{"formula": "Ir4SnSi3", "sg": "Pm", "xc": "DFT-r2SCAN", "interband ε2 (3 eV)": 16, "interband ε2 (5 eV)": 11}
{"formula": "silver gallium telluride (AgGaTe2)", "sg": "P21/c", "xc": "r2SCAN+rVV10", "mean Bader charge (Ag) [e]": 0.17, "mean Bader charge (Ga) [e]": 0.70, "mean Bader charge (Te) [e]": -0.43}